Computed values

F-terminated m-ZrO2(-111) (18.0 F nm⁻²), reaction Zr(DME)* + 4 F* → Zr vacancy + ZrF4(DME)(g) (DME = 1,2-dimethoxyethane) at a top Zr atom (originally bonded to 6 F; already out on the surface, 6.4 Å from its lattice site), restructured surface, 1.33 nm² supercell by HSE06-D3(BJ)//r2SCAN+rVV10 (remark: not checked against measurements; includes a rearrangement of the surface; the surface has many rebuilt forms, and lower ones may exist; the surface is metastable, as it has a lower form) → energy cost of releasing the etch product from the surface into the gas phase 3.39 eV
six-coordinate site of α-AlF3(01-12), reaction Al(OiPr)* + 2 F* → Al vacancy + AlF2(OiPr)(g) at a top Al atom (originally bonded to 6 F), 1.92 nm² surface cell by ωB97M-V//r2SCAN+rVV10 (remark: not checked against measurements) → energy cost of releasing the etch product from the surface into the gas phase 6.12 eV
ZnF2(101), reaction ZnCl2* → Zn vacancy + ZnCl2(g) at a top Zn atom (originally bonded to 5 F), 1.32 nm² cell by rev-vdW-DF2//r2SCAN+rVV10 (remark: not checked against measurements; a state may be metastable) → energy cost of releasing the etch product from the surface into the gas phase 2.46 eV
BaF2(111), reaction Ba(NMe2)* + F* → Ba vacancy + BaF(NMe2)(g) at a top Ba atom (originally bonded to 7 F), 1.48 nm² surface cell by RPBE//r2SCAN+rVV10 (remark: not checked against measurements) → energy cost of releasing the etch product from the surface into the gas phase 3.40 eV
(100) HfF4 with one additional HfF4 unit, reaction Hf(CO)2* + 4 F* → HfF4(CO)2(g) at the added Hf atom (originally bonded to 6 F), 1.52 nm² surface cell by RPBE//r2SCAN+rVV10 (remark: not checked against measurements) → energy cost of releasing the etch product from the surface into the gas phase -0.56 eV
CuCl2(001), reaction Cu(CH3COO)* + Cl* → Cu vacancy + CuCl(CH3COO)(g) at a top Cu atom (originally bonded to 4 Cl), 1.67 nm² surface cell by HSE06-D3(BJ)//r2SCAN+rVV10 (remark: not checked against measurements; a lower magnetic state may exist; its electronic state is in doubt) → energy cost of releasing the etch product from the surface into the gas phase 3.04 eV
amorphous HfOF2 model, reaction HfH* + 3 F* → Hf vacancy + HfHF3(g) at a top Hf atom (originally bonded to 6 F), 1.39 nm² surface cell by RPBE//r2SCAN+rVV10 (remark: not checked against measurements; one site of one small amorphous model) → energy cost of releasing the etch product from the surface into the gas phase 0.86 eV
fluorinated rutile SnO2(110) (9.3 F/nm²), reaction Sn(tfac)* + 3 F* → Sn vacancy + SnF3(tfac)(g) (tfac = trifluoroacetylacetonate) at a top Sn atom (originally bonded to 5 O and 1 F), 1.29 nm² surface cell by r2SCAN+rVV10 (remark: not checked against measurements; sensitive to the slab's thickness) → energy cost of releasing the etch product from the surface into the gas phase 5.43 eV
(110) face of alpha-PdCl2, reaction PdBr2* → Pd vacancy + PdBr2(g) at a top Pd atom (originally bonded to 4 Cl), 1.55 nm² surface cell by HSE06-D3(BJ)//r2SCAN+rVV10 (remark: not checked against measurements; another spin state is close in energy) → energy cost of releasing the etch product from the surface into the gas phase 5.74 eV
CdF2(111), reaction Cd(NMe2)2* → Cd vacancy + Cd(NMe2)2(g) at a top Cd atom (originally bonded to 7 F), 1.50 nm² surface cell by RPBE//r2SCAN+rVV10 (remark: not checked against measurements; a state may be metastable) → energy cost of releasing the etch product from the surface into the gas phase 0.80 eV
Ni(111) with an adatom, reaction Ni(CO)3* → Ni(CO)3(g) at the added Ni atom (originally bonded to 3 Ni), 1.30 nm² surface cell by rev-vdW-DF2//r2SCAN+rVV10 (remark: not checked against measurements; a ligand lies nearer to the terrace than to the adatom; a state may be metastable) → energy cost of releasing the etch product from the surface into the gas phase 2.85 eV
AgCl(100), reaction Ag(CO)* + Cl* → Ag vacancy + AgCl(CO)(g) at a top Ag atom (originally bonded to 4 Cl), 1.81 nm² surface cell by r2SCAN+rVV10 (remark: not checked against measurements; the whole slab distorted, so it may not be the real surface) → energy cost of releasing the etch product from the surface into the gas phase 2.04 eV
fluorinated α-Al2O3(0001) with 15.3×10¹⁴ F/cm², reaction Al(NH2)* + 2 F* → Al vacancy + AlF2(NH2)(g) at a top Al atom (originally bonded to 3 O and 3 F), 1.37 nm² surface cell by HSE06-D3(BJ)//r2SCAN+rVV10 (remark: not checked against measurements) → energy cost of releasing the etch product from the surface into the gas phase 4.77 eV
5-coordinated surface site of ScF3 (100), reaction Sc(C2H5)2* + F* → Sc vacancy + ScF(C2H5)2(g) at a top Sc atom (originally bonded to 5 F), 1.62 nm² surface cell by r2SCAN+rVV10 (remark: not checked against measurements; includes a rearrangement of the surface; the vacancy's form may be peculiar to r2SCAN+rVV10) → energy cost of releasing the etch product from the surface into the gas phase 5.29 eV
CuCl(110), reaction Cu(PMe3)* + Cl* → Cu vacancy + CuCl(PMe3)(g) at a top Cu atom (originally bonded to 3 Cl), 1.60 nm² surface cell by HSE06-D3(BJ)//r2SCAN+rVV10 (remark: not checked against measurements; the whole slab distorted, so it may not be the real surface) → energy cost of releasing the etch product from the surface into the gas phase 2.16 eV
LaCl3(10-10), reaction La(tfac)2* + Cl* → La vacancy + LaCl(tfac)2(g) (tfac = trifluoroacetylacetonate) at a top La atom (originally bonded to 8 Cl), 1.96 nm² cell by r2SCAN+rVV10 (remark: not checked against measurements) → energy cost of releasing the etch product from the surface into the gas phase 4.49 eV
β-ZrF4(100) slab with one ZrF4 unit added, reaction Zr(OH)2* + 2 F* → ZrF2(OH)2(g) at the added Zr atom (originally bonded to 6 F), 1.54 nm² surface cell by r2SCAN+rVV10 (remark: not checked against measurements) → energy cost of releasing the etch product from the surface into the gas phase 2.71 eV
anatase TiO2(101) covered with 10.3 F per nm², reaction Ti(HCOO)4* → Ti vacancy + Ti(HCOO)4(g) at a top Ti atom (originally bonded to 4 O and 2 F), 1.16 nm² surface cell by rev-vdW-DF2//r2SCAN+rVV10 (remark: not checked against measurements) → energy cost of releasing the etch product from the surface into the gas phase 3.04 eV
SnF4(001), reaction SnBr4* → Sn vacancy + SnBr4(g) at a top Sn atom (originally bonded to 6 F), 1.65 nm² surface cell by RPBE//r2SCAN+rVV10 (remark: not checked against measurements; a state may be metastable) → energy cost of releasing the etch product from the surface into the gas phase -0.29 eV
MgF2(110), reaction MgI2* → Mg vacancy + MgI2(g) at a top Mg atom (originally bonded to 5 F), 1.58 nm² surface cell by ωB97M-V//r2SCAN+rVV10 (remark: not checked against measurements; a state may be metastable) → energy cost of releasing the etch product from the surface into the gas phase 3.73 eV
fluorinated bixbyite Y2O3(111), with 3.1 F per nm², reaction Y(HCOO)2* + F* → Y vacancy + YF(HCOO)2(g) at a top Y atom (originally bonded to 3 O and 3 F), 1.94 nm² cell by r2SCAN+rVV10 (remark: not checked against measurements; a state may be metastable) → energy cost of releasing the etch product from the surface into the gas phase 7.80 eV
fluorinated bixbyite In2O3(111), with 3.4 F per nm², reaction In(PEt3)* + 3 F* → In vacancy + InF3(PEt3)(g) at a top In atom (originally bonded to 3 O and 3 F), 1.78 nm² cell by ωB97M-V//r2SCAN+rVV10 (remark: not checked against measurements; a state may be metastable) → energy cost of releasing the etch product from the surface into the gas phase 6.15 eV
(10-14) NiCl2 with one additional NiCl2 unit, reaction NiI2* → NiI2(g) at the added Ni atom (originally bonded to 4 Cl), 1.44 nm² surface cell by HSE06-D3(BJ)//r2SCAN+rVV10 (remark: not checked against measurements; a lower magnetic state may exist) → energy cost of releasing the etch product from the surface into the gas phase 1.53 eV
sixfold-coordinated site on GaF3(01-12), reaction Ga(Me2amd)3* → Ga vacancy + Ga(Me2amd)3(g) (Me2amd = N,N'-dimethylacetamidinate) at a top Ga atom (originally bonded to 6 F), 2.01 nm² surface cell by rev-vdW-DF2//r2SCAN+rVV10 (remark: not checked against measurements; a state may be metastable) → energy cost of releasing the etch product from the surface into the gas phase 3.72 eV
MnCl2(10-14), reaction Mn(HCOO)* + Cl* → Mn vacancy + MnCl(HCOO)(g) at a top Mn atom (originally bonded to 5 Cl), 1.58 nm² cell by r2SCAN+rVV10 (remark: not checked against measurements) → energy cost of releasing the etch product from the surface into the gas phase 2.90 eV